Computed values

We ran r2SCAN+rVV10 on Na5NpTe4 (Immm) and found that its mean electron mass is 30.00 m_e. When monoclinic IrBa$_{2}$Rb$_{2}$O$_{6}$ (C2/m, no. 12) is calculated with r2SCAN meta-GGA, the mean electron mass is 7.00 m_e. We ran r2SCAN+rVV10 on monoclinic Sb$_{2}$Se$_{3}$ (P2$_{1}$/m, no. 11) and found that its mean electron mass is 0.21 m_e. In the lab, Sb2Se3 (Pnma) shows an electron mass of 2.2 m_e. We ran r2SCAN+rVV10 on tetragonal Sc$_{2}$Ba$_{3}$O$_{5}$Br$_{2}$ (I4/mmm, no. 139) and found that its mean electron mass is 0.69 m_e. When triclinic C$_{16}$H$_{12}$O$_{2}$S (P$\bar{1}$, no. 2) is calculated with r2SCAN+rVV10, the mean electron mass is 6.90 m_e. We ran r2SCAN+rVV10 on monoclinic Sn$_{2}$Tl$_{2}$S$_{3}$ (C2/c, no. 15) and found that its mean electron mass is 0.32 m_e. We ran r2SCAN+U on LiTl2MnF6 (I4/mmm) and found that its mean electron mass is 6.50 m_e. We ran r2SCAN+rVV10 on monoclinic C$_{10}$H$_{17}$BN$_{4}$O$_{5}$ (P2$_{1}$, no. 4) and found that its mean electron mass is 18.00 m_e. When monoclinic C$_{14}$H$_{14}$CdN$_{6}$O$_{3}$S$_{2}$ (C2/c, no. 15) is calculated with r2SCAN+rVV10, the mean electron mass is 7.80 m_e. When rhombohedral NaSr$_{3}$Be$_{3}$B$_{3}$O$_{9}$F$_{4}$ (R3m, no. 160) is calculated with r2SCAN meta-GGA, the mean electron mass is 0.54 m_e. We ran r2SCAN+rVV10 on rhombohedral Ba$_{8}$As$_{3}$PCl$_{4}$ (R$\bar{3}$m, no. 166) and found that its mean electron mass is 0.48 m_e. When Pb2TbUS6 (R3) is calculated with r2SCAN+rVV10, the mean electron mass is 6.20 m_e. We ran r2SCAN+rVV10 on monoclinic PbBiO$_{5}$N (Cm, no. 8) and found that its mean electron mass is 1.20 m_e. When monoclinic CdHgGe$_{2}$O$_{6}$ (C2/c, no. 15) is calculated with r2SCAN meta-GGA, the mean electron mass is 0.36 m_e. When CH4LiO3P (P21/c) is calculated with r2SCAN+rVV10, the mean electron mass is 0.63 m_e. When monoclinic C$_{12}$H$_{10}$N$_{4}$O$_{2}$ (C2/c, no. 15) is calculated with r2SCAN+rVV10, the mean electron mass is 5.00 m_e.